RhZnSb in F-43m, No. 216, bismuth atom occupying an antimony lattice site, 1 in 8 | DFT (r2SCAN) | substitution energy 0.70 eV
ordered pyrite NaO2(001), 10.9 Å film | rVV10 (remark: doubtful: it includes the strain energy of another functional's geometry) | surface energy 0.11 J/m²
LaScIn in P4/nmm, No. 129 | DFT (r2SCAN) | density of states within about 0.2 eV of the Fermi level 1.487 states/eV per atom
Hf3Mn2Ag in P4/mmm, No. 123, gold atom occupying a silver lattice site, 1 in 4 | DFT (r2SCAN) | lattice constant a 3.164 Å | lattice constant c 10.10 Å | mean distance from the doped site to its 14 nearest neighbours 3.105 Å | change in volume per atom -0.380 %
Li4UO5 in I4/m, (110) surface, 14.2 Å film | DFT (PBEsol) | electron affinity 3.39 eV
Sr3TiO5 in I4/mcm, No. 140 | WC | calculated widest gap near the Fermi level 3.178 eV | calculated gap between filled and empty levels 3.178 eV
FeIr3Ga2(101) in P4/mmm, No. 123, 5.7 Å film | DFT (r2SCAN) | net magnetic moment 0.69 μB per atom
BaLa5Sb6(010) in C2/m, No. 12, 6.9 Å film | DFT (r2SCAN) | surface energy 1.05 J/m²
Ca2YZn3(110) in P4/mmm, No. 123, 5.0 Å film | hybrid DFT (HSE06) (remark: doubtful: it includes the strain energy of another functional's geometry) | surface energy 0.79 J/m²
Mg3CdSn2O8 in Imm2, No. 44, neutral antisite cadmium on the tin sublattice, 28-atom cell | AM05 (remark: doubtful: the moment doesn't fit the electron count, so bands are partly filled on this k-mesh) | net spin moment of the cell 1.721 μB | largest spin moment on one atom 0.247 μB
LaYPdCu in F-43m | hybrid DFT (HSE06) | calculated band gap 0.00 eV
MnFeAl2 in Fm-3m, No. 225, neutral aluminum vacancy defect, 32-atom cell | DFT (PBEsol) (remark: doubtful) | net spin moment of the cell 23.46 μB
YMn3AlGa3O12 in R-3, No. 148 | DFT (r2SCAN) (remark: not the ground state; doubtful) | mean electron effective mass 7.29 electron masses
CsTaP2O8 in C2/m, No. 12, neutral phosphorus self-interstitial, 48-atom cell | hybrid DFT (HSE06) | calculated gap between filled and empty levels 2.032 eV | net spin moment of the cell 1 μB | largest spin moment on one atom 0.212 μB
ordered PtS0.5Se1.5, antimony atom occupying a selenium lattice site (site 5 of 6) in a sheet, 5.56% Sb | DFT (PBEsol) | density of states within about 0.4 eV of the Fermi level 0.385 states/eV per atom
YZrN2(110) in P4/mmm, No. 123, 4.7 Å film | PET-OMat-S (machine-learned potential) | surface energy 1.00 J/m²
MgCd2Cl6, neutral chlorine vacancy defect (next to 3 Cd) in a sheet, 27-atom cell | PBEsol+D3 | calculated widest gap near the Fermi level 2.631 eV | calculated gap between filled and empty levels 0.000 eV
Y4Sb3Bi in Pm-3m, No. 221, neutral bismuth self-interstitial, 32-atom cell, from the pure elements | vdW-DF3-opt2 (remark: doubtful: it includes the strain energy of another functional's geometry) | formation energy 3.90 eV
Sc3Ir2Co in P-3m1, No. 164 | DFT (r2SCAN) | lattice constant a 4.520 Å | lattice constant c 11.07 Å
SrCaTi2O6 in I-42m, No. 121 | DFT (r2SCAN) | formation energy -3.48 eV per atom
FeIr2 in P-3m1, No. 164 | hybrid DFT (HSE06) | density of states within about 0.2 eV of the Fermi level 0.640 states/eV per atom | spin polarisation near the Fermi level -7.96 % | largest spin moment on one atom 3.429 μB
Au5Ag6Ga(001) in Immm, No. 71, 17.9 Å film | HISS | calculated band gap 0.00 eV
LaNi2Al3 in P6/mmm, No. 191 | DFT-LDA | density of states within about 0.4 eV of the Fermi level 0.640 states/eV per atom
CaPb in P4/mmm, No. 123 | SOGGA | density of states within about 0.2 eV of the Fermi level 0.400 states/eV per atom
Cd3S2Te in C2/c | DFT (PBEsol) | volume 22.2 Å³ per atom
CsZnBr3(001) in C2/m, No. 12, 11.6 Å film | TPSS | calculated smallest direct gap 4.367 eV
PdCoNiRhO6 in R3 | PET-OMat-S (machine-learned potential) | shear modulus (Hill average) 88.15 GPa | Young's modulus (Hill average) 227.4 GPa | elastic constant C11 303.1 GPa | elastic constant C12 127.1 GPa | elastic constant C13 130.7 GPa | elastic constant C33 245.0 GPa
Ga2Al4N5As in Cm, No. 8, neutral antisite aluminum on the gallium sublattice (next to 4 N), 24-atom cell, from the pure elements | hybrid DFT (HSE06) (remark: doubtful: it includes the strain energy of another functional's geometry) | formation energy -1.70 eV
Ge4C in P-1, In substituting for Ge (site 4 of 4), 1 in 24 | DFT (PBEsol) | density of states within about 0.4 eV of the Fermi level 0.109 states/eV per atom
K2OsBr6(110) in C2/m, No. 12, 11.7 Å film | optPBE-vdW (remark: doubtful: it includes the strain energy of another functional's geometry) | surface energy 0.17 J/m²
Au4Sn2Sb in P21/m, No. 11, silver atom occupying a gold lattice site (7-fold site), 1 in 16 | DFT (r2SCAN) | substitution energy 0.41 eV
HfMoGe in Pnma, No. 62 | DFT-LDA (remark: doubtful: it includes the strain energy of another functional's geometry) | formation energy -0.59 eV per atom